Computed values

Nb$_2$MoN$_3$ (100) surface [Cmcm, No. 63], 4.4 Å film by PET-MAD-S 1.6 (machine-learned potential) => surface energy 2.41 J m-2
mitrofanovite Pt$_3$Te$_4$ (10$\bar{1}$1) surface [R$\bar{3}$m, No. 166], 10.4 Å film by r2SCAN (remark: doubtful: it includes the strain energy of another functional's geometry) => surface energy 0.78 J m-2
YCuAs2 [P4/nmm], (100) surface, 7.7 Å film by LDA (remark: doubtful: it includes the strain energy of another functional's geometry) => surface energy 1.35 J m-2
Pb$_2$O$_3$ (dilead trioxide) [P2$_1$/c, No. 14], (010) slab, 11.5 Å film by PET-OMat-S (machine-learned potential) => surface energy 0.53 J m-2
TaTiSi2 [Pmc21], (010) surface, 14.9 Å film by PBE (remark: doubtful: it includes the strain energy of another functional's geometry) => surface energy 2.42 J m-2
Ga$_3$As$_2$Sb (11$\bar{2}$0) surface [P3m1, No. 156], 6.2 Å film by PBEsol => surface energy 0.63 J m-2
TaMnSi$_4$ (100) surface [C2/m, No. 12], 15.6 Å film by PBEsol (remark: doubtful: it includes the strain energy of another functional's geometry) => surface energy 1.81 J m-2
Ni$_2$In$_3$ (0001) surface [P$\bar{3}$m1, No. 164], 16.1 Å film by PET-OMAD-S (machine-learned potential) => surface energy 1.19 J m-2
strontiofluorite (strontium difluoride), (111) slab, 16.6 Å film by r2SCAN (remark: doubtful: it includes the strain energy of another functional's geometry) => surface energy 0.43 J m-2; vs experimental value: surface energy 0.42 J/m² (single crystal, (111) face, cleavage)
GeSiO$_4$ (001) surface [P2$_1$, No. 4], 7.0 Å film by PET-OMat-S (machine-learned potential) => surface energy 1.41 J m-2
BeTa2 [I4/mcm], (101) surface, 7.5 Å film by PBEsol => surface energy 3.11 J m-2
WMoN$_2$ (100) surface [Pmm2, No. 25], 4.3 Å film by PBEsol => surface energy 2.33 J m-2